compound & symmetry & case & method & result \\
\hline
ordered LiMg$_{0.5}$Zn$_{0.25}$Cd$_{0.25}$As & #121 & - & GGA-PBEsol & longitudinal sound velocity v$_l$ (polycrystalline) 5.015 km s⁻¹; S-wave velocity of the polycrystalline material 3.037 km s⁻¹; Debye temperature Θ$_D$ from the average sound velocity 375.0 K \\
Nb$_2$W & #164 & - & TPSS & average DOS within approximately ±0.4 eV of the Fermi level 0.958 states/eV per atom \\
Mg$_3$Nb$_2$O$_8$ & #12 & uniaxial strain ∥ [001]: -1.5% & LDA & strain-induced change in total energy 1.252 meV per atom; uniaxial stress (+ tensile, − compressive) -2.061 GPa \\
V$_2$Pd & #227 & - & LDA & calculated band gap 0.00 eV \\
Rb$_2$TaCl$_3$F & #71 & - & r²SCAN & theoretical density 4.549 g/cm³; mean nearest-neighbour (NN) spacing 2.619 Å; length of lattice vector a 4.319 Å; b 4.871 Å; c-axis lattice parameter 16.56 Å; mean bond length between the Ta site and its 2 nearest neighbours 2.159 Å \\
PbSnSSe & R3m & at 1 GPa & r²SCAN & V/N 26.5 Å^3/atom \\
V$_3$S$_4$Se$_2$ & #156 & - & rVV10 & B$_0$ 41 GPa \\
MoPd2 & I4/mmm & on the lattice of TaPd2 & TM & average DOS within approximately ±0.2 eV of the Fermi level 0.931 states/eV per atom; average v$_F$ 1.958 10⁵ m/s \\
ordered Zr$_{0.5}$Ti$_{0.5}$TaSi & #99 & - & r2SCAN-L & average DOS within approximately ±0.4 eV of the Fermi level 0.506 states/eV per atom; energy of mixing ΔE$_{mix}$ (reference states: ZrTaSi and TiTaSi, both in space group P4/nmm) 14.13 meV per atom \\
ordered Sc$_3$Al$_{0.5}$Ga$_{0.5}$N & #225 & - & HSE06 & B$_0$ 119 GPa \\
CuAuTe$_2$ & #156 & - & GGA-PBEsol & formation energy from the elements 0.05 eV/atom \\
NiCo$_2$Pd & #99 & - & GGA-PBEsol & average DOS within approximately ±0.2 eV of the Fermi level 1.033 states/eV per atom; average v$_F$ 3.296 10⁵ m/s; spin polarization near the Fermi level -65.43 %; polycrystalline shear modulus in the Voigt-Reuss-Hill approximation 104.3 GPa; Young's modulus E in the Hill approximation 270.9 GPa; c$_{11}$ 399.7 GPa \\